When a (110)-oriented slab of AlSb (about 9 Å thick, with N for the outermost Sb) is calculated with PBEsol, the workfunction is 4.84 eV.
We ran WC on P-site S (site 2 of 2) in Ga3P2As (No. 156) (1 in 8) (remark: doubtful) and found that its calculated maximum gap around the Fermi energy is 0.600 eV.
We ran LDA on Bi substituting for Se in W2S3Se (Pmm2) (1 in 4) (remark: doubtful: the moment doesn't fit the electron count, so bands are partly filled on this k-mesh) and found that its calculated maximum gap around the Fermi energy is 0.541 eV and its calculated energy separation between the highest filled and lowest empty states is 0.000 eV.
When the (010) surface of orthorhombic PtSi (Pnma) (5.4 Å film) is calculated with PBE (remark: doubtful: it includes the strain energy of another functional's geometry), the surface energy γ is 1.49 J/m².